DFT results

HSE predicts that an interstitial F atom (F$_{i}$) in ZnGaInO$_{4}$ (space group P2/m, monoclinic) (Ga and Zn ordered in rows, charge +2, spin 3/2, about Cs symmetry, nucleus: In with 6 O at 2.14 to 2.25 Å, 6.61 Å from the atom with the most spin, mean of 2 alike) (remark: the sign means little, as η is near 1) has an e²Qq/h of ¹¹⁵In of 145 MHz and an asymmetry parameter η of 0.90.
HSE predicts that interstitial O (O$_{i}$) in bixbyite In$_{2}$O$_{3}$ (charge -1, spin 1/2, about C1 symmetry, nucleus: In with 7 O at 2.15 to 2.42 Å, 2.15 Å from the atom with the most spin) (remark: this charge is never the stable one) has an e²Qq/h of ¹¹⁵In of 152 MHz, an asymmetry parameter η of 0.09, a Voronoi atomic spin population ρ of -0.008 electrons, a l = 0 projected spin population in the atom's PAW sphere of -0.006 electrons, a net p-electron spin within the atom's projector augmented-wave sphere of -0.006 electrons and a d-orbital spin population in the atom's PAW sphere of 0.001 electrons.